First-principles data

- In₃Ir₂Sc₃ [P6̄2m]: r2SCAN meta-GGA N(E) within ~0.4 eV of E_F 0.576 states/eV per atom